DFT results

With rev-vdW-DF2, we obtain for adsorbed Ti(NH)Br3 on N/Ti-terminated TiN(100) a shortest Ti-N distance (adsorbate Ti, surface N) of 1.96 angstrom, a shortest Ti_ads–Ti_surf distance of 2.83 angstrom, a shortest Br-Ti distance (adsorbate Br, surface Ti) of 2.67 angstrom, a shortest N-Ti distance (adsorbate N, surface Ti) of 2.00 angstrom, a maximum Ti–Br bond distance in the adsorbate of 2.66 angstrom and a length of the Ti–N bond in the adsorbed state of 1.84 angstrom.